First-principles data

[optB88-vdW] NbMo2Se2Te4 in P3m1, neutral Te vacancy (site 3 of 4), 36-atom cell (remark: doubtful: the cells may differ in a second way, such as a distortion that only some of them made, so their differences needn't come from the stated change): density of states N(E) averaged over approximately EF ± 0.4 eV = 0.470 states/eV per atom
[optB86b-vdW] Ir3Rh in P4/mmm: density of states N(E) averaged over approximately EF ± 0.4 eV = 1.045 states/eV per atom
[LDA] Nb2GaN in P6_3/mmc, neutral argon interstitial defect (Ar_i), 32-atom host supercell: density of states N(E) averaged over approximately EF ± 0.4 eV = 0.481 states/eV per atom
[PBEsol] MoCrC2 in P6_3/mmc: density of states N(E) averaged over approximately EF ± 0.4 eV = 0.561 states/eV per atom
[HSE03] MgPt2Si2 in C2/m, neutral antisite platinum on the magnesium sublattice (Pt_Mg), 30-atom host supercell: density of states N(E) averaged over approximately EF ± 0.4 eV = 0.253 states/eV per atom
[LDA] BaRuRhP2 in I-4m2, neutral boron interstitial defect (B_i), 25-atom host supercell: density of states N(E) averaged over approximately EF ± 0.4 eV = 0.341 states/eV per atom
[WC] TaNbCu3Al3 in P4mm, gold replacing copper (Au_Cu) (next to 2 Al, 6 Cu, 2 Nb and 2 Ta), on 1 of 12 sublattice sites: density of states N(E) averaged over approximately EF ± 0.4 eV = 0.552 states/eV per atom
[PBEsol] Sc3Cu3SiGe2 in P31m, Au substituting for Cu, 1 in 9: density of states N(E) averaged over approximately EF ± 0.4 eV = 0.251 states/eV per atom
[PBEsol] KTiF2Cl2 in P4/mmm, neutral vacancy on the potassium sublattice (V_K), 24-atom host supercell: density of states N(E) averaged over approximately EF ± 0.4 eV = 0.426 states/eV per atom, spin polarization near the Fermi level = 88.96 %, total magnetic moment per cell = 3 μB, maximum spin magnetic moment on a single atom = 0.570 μB
[r²SCAN] YbPdCu4 in F-43m, Ni substituting for Cu, 1 in 16 (remark: doubtful): density of states N(E) averaged over approximately EF ± 0.4 eV = 2.354 states/eV per atom
[HSE06] Co2Ni2GeSi3 in Pm: density of states N(E) averaged over approximately EF ± 0.4 eV = 0.176 states/eV per atom
[PBEsol] KFeF3 in Pm-3m, barium replacing potassium (Ba_K), on 1 of 8 sublattice sites: density of states N(E) averaged over approximately EF ± 0.4 eV = 0.662 states/eV per atom, spin polarization near the Fermi level = -99.98 %, total magnetic moment per cell = 31 μB, maximum spin magnetic moment on a single atom = 3.418 μB
[PBEsol] BaNi2Sn2O7 in I4/mmm (remark: not the ground state): density of states N(E) averaged over approximately EF ± 0.4 eV = 0.170 states/eV per atom, spin polarization near the Fermi level = -10.62 %, maximum spin magnetic moment on a single atom = 1.509 μB
[PBEsol] CoNiAuCuN in Pmmm: density of states N(E) averaged over approximately EF ± 0.4 eV = 0.752 states/eV per atom, spin polarization near the Fermi level = -38.85 %, maximum spin magnetic moment on a single atom = 1.065 μB, alloy formation enthalpy from the P4/mmm parent compounds Ni2AuCuN and Co2AuCuN = 3.747 meV atom⁻¹
[PBEsol] TaNb7As2P6 in Cm, neutral vacancy on the arsenic sublattice (V_As) (next to 6 Nb), 32-atom host supercell: density of states N(E) averaged over approximately EF ± 0.4 eV = 0.373 states/eV per atom
[WC] NbNi7 in P-6m2 (remark: doubtful: the average over energy may be far from the value at the Fermi level itself, and can even change the other way): density of states N(E) averaged over approximately EF ± 0.4 eV = 1.436 states/eV per atom
[PBEsol] FeGe2 in I4/mcm, zinc replacing germanium (Zn_Ge), on 1 of 16 sublattice sites: density of states N(E) averaged over approximately EF ± 0.4 eV = 0.519 states/eV per atom, spin polarization near the Fermi level = -28.11 %, total magnetic moment per cell = 8.97 μB, maximum spin magnetic moment on a single atom = 1.256 μB
[HSE06] YPd7 in Fm-3m, neutral vacancy on the yttrium sublattice (V_Y), 32-atom host supercell (remark: doubtful): density of states N(E) averaged over approximately EF ± 0.4 eV = 0.794 states/eV per atom
[r²SCAN] Hf3Co2Zn3 in P31m: density of states N(E) averaged over approximately EF ± 0.4 eV = 0.643 states/eV per atom
[PBEsol] Sr2AuZn3 in Imm2: density of states N(E) averaged over approximately EF ± 0.4 eV = 0.612 states/eV per atom
[r2SCAN+D3(BJ)+SOC] PtPdAgGa in P4mm: density of states N(E) averaged over approximately EF ± 0.4 eV = 0.253 states/eV per atom
[LDA] Fe2Co5Si in Pbam, neutral antisite cobalt on the silicon sublattice (Co_Si), 32-atom host supercell: density of states N(E) averaged over approximately EF ± 0.4 eV = 1.012 states/eV per atom, spin polarization near the Fermi level = -34.36 %, total magnetic moment per cell = 47.55 μB, maximum spin magnetic moment on a single atom = 2.505 μB
[r²SCAN] SrCuO2 in Cmcm, nitrogen replacing oxygen (N_O) (3-fold site), on 1 of 16 sublattice sites: density of states N(E) averaged over approximately EF ± 0.4 eV = 0.191 states/eV per atom
[r2SCAN+rVV10] Ti5Ru4Ga in P4/mmm, neutral Ru-on-Ga antisite, 40-atom cell: density of states N(E) averaged over approximately EF ± 0.4 eV = 0.421 states/eV per atom